DFT results

Crystal	Space group	System	Functional	Remark	Result
wurtzite GaN	P63mc	Pt on Ga's site, charge -1, spin 1, about C3v symmetry, nucleus: Ga with 4 N at 1.93 to 1.95 Å, 6.38 Å from the atom with the most spin, mean of 6 alike	r2SCAN on HSE06 geometries	the sign means little, as η is near 1	CQ(⁶⁹Ga) 3.39 MHz
β-Ga2O3	C2/m	Ti on Ga's site next to a vacancy of Ga, charge +1, spin 1/2, on the Ga site with 4 O at a mean 1.84 Å and the Ga site with 4 O at a mean 1.84 Å, about C2 symmetry, nucleus: Ga with 6 O at 1.91 to 2.09 Å, 4.48 Å from the atom with the most spin, mean of 2 alike	PBEsol on HSE06 geometries	the ground state is unsure; may be spin-contaminated	CQ(⁶⁹Ga) -12.7 MHz; net spin within the atom's Voronoi cell 0.003 electrons